HSE06 on r2SCAN geometries gives Ta substituting for Si at the C-core basal-plane 90° Shockley partial in SiC in P6$_{3}$mc (4H polytype, Burgers vector 1/3⟨1-100⟩, line along ⟨11-20⟩, glide plane (0001), core structure: glide set, with the double-period reconstruction, one defect per 12.3 Å of line) (remark: the same calculation in r2SCAN missed its lab check in Si) a defect–dislocation binding energy at E$_{F}$ = E$_{V}$ + 0.49 eV, positive for attraction of 0.89 eV and a defect–dislocation binding energy at E$_{F}$ = E$_{V}$ + 2.91 eV, positive for attraction of 3.19 eV.
r2SCAN on PBEsol geometries gives Ge_Pt at the 60° 1/2⟨110⟩ dislocation in Pt in Fm$\bar{3}$m (b = 1/2⟨110⟩, line direction ⟨110⟩, slip plane (111), defect spacing of 8.3 Å along the line) (remark: this method missed its lab check in other metals) a segregation energy to the dislocation, sign chosen so that positive means attraction of 0.74 eV.
r²SCAN predicts that Si-site O impurity at the 90-degree Shockley partial dislocation in Si in Fd$\bar{3}$m (Burgers vector 1/6⟨112⟩, line along ⟨110⟩, glide plane (111), core structure: glide set, with the single-period reconstruction, one defect per 15.4 Å of line) (remark: this method missed its lab check) has a defect–dislocation binding energy at E$_{F}$ = E$_{V}$ + 0.08 eV, positive for attraction of 2.55 eV and a defect–dislocation binding energy at E$_{F}$ = E$_{V}$ + 0.59 eV, positive for attraction of 2.51 eV.
RPBE on PBEsol geometries gives Au_Nb at the 1/2⟨111⟩ screw dislocation in Nb in Im$\bar{3}$m (1/2⟨111⟩ dislocation, line along ⟨111⟩, one defect every 8.5 Å along the dislocation) (remark: the same calculation in r2SCAN missed its lab check in other metals; only the best place tried, as it's hardly bound or is repelled) a segregation energy to the dislocation, sign chosen so that positive means attraction of -0.09 eV.
HSE06 on r2SCAN geometries gives Cu_i at the In core of the perfect 60° dislocation in InP in F$\bar{4}$3m (Burgers vector 1/2⟨110⟩, line along ⟨110⟩, glide plane (111), core structure: glide set, with a 5/7 ring and a single period, one defect per 16.7 Å of line) (remark: the same calculation in r2SCAN missed its lab check in Si; includes the potential of a charged line, which depends on the cell) a defect–dislocation binding energy at E$_{F}$ = E$_{V}$ + 0.24 eV, positive for attraction of 0.08 eV and a defect–dislocation binding energy at E$_{F}$ = E$_{V}$ + 1.2 eV, positive for attraction of 0.50 eV.
dielectric-dependent r2SCAN hybrid on r2SCAN geometries gives Bi_As substitutional defect at a 30° Shockley partial with Ga core in GaAs in F$\bar{4}$3m (Burgers vector 1/6⟨112⟩, line along ⟨110⟩, glide plane (111), core structure: glide set, with its core atoms paired along the line, one defect per 16.0 Å of line) (remark: the same calculation in r2SCAN missed its lab check in Si) a segregation energy to the dislocation for charge state 0, sign chosen so that positive means attraction of 0.36 eV.
RPBE on PBEsol geometries gives Pd_Al at the 60° 1/2⟨110⟩ dislocation in Al in Fm$\bar{3}$m (b = 1/2⟨110⟩, line direction ⟨110⟩, slip plane (111), defect spacing of 8.5 Å along the line) (remark: the same calculation in r2SCAN missed its lab check) a segregation energy to the dislocation, sign chosen so that positive means attraction of 0.16 eV.
HSE06 on r2SCAN geometries predicts that Ge-site Pb impurity at the 30-degree Shockley partial dislocation in Ge in Fd$\bar{3}$m (Burgers vector 1/6⟨112⟩, line along ⟨110⟩, glide plane (111), core structure: glide set, with its core atoms paired along the line, one defect per 16.1 Å of line) (remark: the same calculation in r2SCAN missed its lab check in Si; an electronic state is unsure) has a segregation energy to the dislocation for charge state 0, sign chosen so that positive means attraction of 0.33 eV.
HSE06 on r2SCAN geometries predicts that O interstitial at a threading edge dislocation in GaN in P6$_{3}$mc (Burgers vector 1/3⟨11-20⟩, line along [0001], glide plane (1-100), core structure: 8 ring, one defect per 10.4 Å of line) (remark: the same calculation in r2SCAN missed its lab check in Si; the clean core has a lower form, which was corrected for; the core shifts or is rebuilt, so it depends on the defects' spacing) has a defect–dislocation binding energy at E$_{F}$ = E$_{V}$ + 0.65 eV, positive for attraction of 3.97 eV and a defect–dislocation binding energy at E$_{F}$ = E$_{V}$ + 2.84 eV, positive for attraction of 4.82 eV.
r²SCAN predicts that Mg on Al's site at the As core of the 30° Shockley partial in AlAs in F-43m (Burgers vector 1/6⟨112⟩, line along ⟨110⟩, glide plane (111), core structure: glide set, with its core atoms paired along the line, one defect per 16.1 Å of line) (remark: this method missed its lab check in Si; includes the potential of a charged line, which depends on the cell) has a segregation energy to the dislocation for charge state -1, sign chosen so that positive means attraction of 0.56 eV.
r²SCAN gives interstitial Ag at the Te core of the 30° Shockley partial in CdTe in F-43m (Burgers vector 1/6⟨112⟩, line along ⟨110⟩, glide plane (111), lowest core structure found, one defect per 18.5 Å of line) (remark: this method missed its lab check in Si; includes the potential of a charged line, which depends on the cell) a defect–dislocation binding energy at E$_{F}$ = E$_{V}$ + 0.51 eV, positive for attraction of 1.13 eV and a defect–dislocation binding energy at E$_{F}$ = E$_{V}$ + 1.12 eV, positive for attraction of 1.13 eV.
r²SCAN predicts that O on P's site at the Ga core of the 30° Shockley partial in GaP in F-43m (Burgers vector 1/6⟨112⟩, line along ⟨110⟩, glide plane (111), core structure: glide set, with its core atoms paired along the line, one defect per 15.4 Å of line) (remark: this method missed its lab check in Si; includes the potential of a charged line, which depends on the cell) has a defect–dislocation binding energy at E$_{F}$ = E$_{V}$ + 0.42 eV, positive for attraction of 0.86 eV and a defect–dislocation binding energy at E$_{F}$ = E$_{V}$ + 1.47 eV, positive for attraction of 0.79 eV.
HSE06 on r2SCAN geometries predicts that Cd_B substitutional defect at a 30° Shockley partial with As core in BAs in F$\bar{4}$3m (Burgers vector 1/6⟨112⟩, line along ⟨110⟩, glide plane (111), core structure: glide set, with its core atoms paired along the line, one defect per 13.5 Å of line) (remark: the same calculation in r2SCAN missed its lab check in Si; includes the potential of a charged line, which depends on the cell) has a segregation energy to the dislocation for charge state -1, sign chosen so that positive means attraction of 1.64 eV.
HSE06 on r2SCAN geometries predicts that Ti on C's site at the 30° Shockley partial in C in Fd-3m (Burgers vector 1/6⟨112⟩, line along ⟨110⟩, glide plane (111), core structure: glide set, with its core atoms paired along the line, one defect per 10.1 Å of line) (remark: the same calculation in r2SCAN missed its lab check in Si) has a segregation energy to the dislocation for charge state 0, sign chosen so that positive means attraction of 3.89 eV and a segregation energy to the dislocation for charge state -1, sign chosen so that positive means attraction of 4.23 eV.
RPBE on PBEsol geometries gives interstitial W at the 1/2⟨111⟩ 71° mixed dislocation in W in Im-3m (Burgers vector 1/2⟨111⟩, line along ⟨111⟩, glide plane (110), one defect per 8.2 Å of line) (remark: the same calculation in r2SCAN missed its lab check; may not be converged with the cell's size) a segregation energy to the dislocation, sign chosen so that positive means attraction of 9.12 eV.
RPBE on PBEsol geometries predicts that Sb_Mo at a ⟨100⟩-type edge dislocation in Mo in Im$\bar{3}$m (b = ⟨100⟩, line direction ⟨011⟩, slip plane (011), defect spacing of 8.9 Å along the line) (remark: the same calculation in r2SCAN missed its lab check in other metals) has a segregation energy to the dislocation, sign chosen so that positive means attraction of 1.48 eV.
r²SCAN predicts that P on Sb's site at the Ga core of the 90° Shockley partial in GaSb in F-43m (Burgers vector 1/6⟨112⟩, line along ⟨110⟩, glide plane (111), core structure: glide set, with the double-period reconstruction, one defect per 17.3 Å of line) (remark: this method missed its lab check in Si) has a defect–dislocation binding energy at E$_{F}$ = E$_{V}$ + 0.07 eV, positive for attraction of 0.26 eV and a defect–dislocation binding energy at E$_{F}$ = E$_{V}$ + 0.37 eV, positive for attraction of 0.26 eV.
HSE06 on r2SCAN geometries predicts that a single O vacancy at a mixed ⟨c+a⟩ TD in ZnO in P6$_{3}$mc (1/3⟨11-23⟩(1$\bar{1}$00) slip system, dislocation line along [0001], lowest-energy core configuration found, 1 defect per 10.4 Å of dislocation length) (remark: the same calculation in r2SCAN missed its lab check in Si; may not be converged with the cell's size) has a defect–dislocation binding energy at E$_{F}$ = E$_{V}$ + 0.14 eV, positive for attraction of 2.02 eV and a defect–dislocation binding energy at E$_{F}$ = E$_{V}$ + 2.45 eV, positive for attraction of 0.90 eV.
r²SCAN gives O_N at the perfect basal screw dislocation in AlN in P6$_{3}$mc (Burgers vector 1/3⟨11-20⟩, line along ⟨11-20⟩, core structure: shuffle set, in the middle of a six-membered ring, one defect per 12.4 Å of line) (remark: this method missed its lab check in Si) a segregation energy to the dislocation for charge state +1, sign chosen so that positive means attraction of 0.60 eV, a segregation energy to the dislocation for charge state 0, sign chosen so that positive means attraction of 1.96 eV and a segregation energy to the dislocation for charge state -1, sign chosen so that positive means attraction of 2.84 eV.
HSE06 on r2SCAN geometries gives the Se vacancy at the perfect screw dislocation in ZnSe in F-43m (Burgers vector 1/2⟨110⟩, line along ⟨110⟩, lowest core structure found, one defect per 16.0 Å of line) (remark: the same calculation in r2SCAN missed its lab check in Si; the core shifts or is rebuilt, so it depends on the defects' spacing) a segregation energy to the dislocation for charge state +2, sign chosen so that positive means attraction of 1.33 eV and a segregation energy to the dislocation for charge state 0, sign chosen so that positive means attraction of 1.45 eV.